Computed values

When Mg2Si (Fm-3m) is calculated with r2SCAN, the average frequency weighted by the Mg partial VDOS is 218 1/cm and the average frequency weighted by the Si partial VDOS is 255 1/cm.

When Ba₂MgGa₂As₄ (No. 12) is calculated with r2SCAN+rVV10, the phonon band center is 134 1/cm, the equivalent Debye temperature for the first phonon frequency moment is 258 K, the widest phononic band gap is 8 1/cm, the phonon zero-point energy EZP is 25.0 meV/atom and the specific isochoric heat capacity cv at T = 298 K is 0.292 kJ/(kg K).

When RbS₃ (No. 2) is calculated with r2SCAN+rVV10, the average frequency weighted by the Rb partial VDOS is 70 1/cm and the average frequency weighted by the S partial VDOS is 223 1/cm.

When cubic perovskite RbMgF3 (Pm-3m) is calculated with r2SCAN, the average frequency weighted by the Rb partial VDOS is 114 1/cm, the average frequency weighted by the Mg partial VDOS is 327 1/cm and the average frequency weighted by the F partial VDOS is 271 1/cm.